Calculated properties

Crystal  Symmetry  Functional  Theoretical bandgap [eV]
Al-Sc-Zr compound Al2Sc2Zr  I4/mmm  TM  0.00
AgSb3  R-3m  HSE06  0.00
cadmium mercury zinc telluride (CdHg2ZnTe4)  R3m  HSE06  0.58
Fe7Pt  Im-3m  HSE06  0.00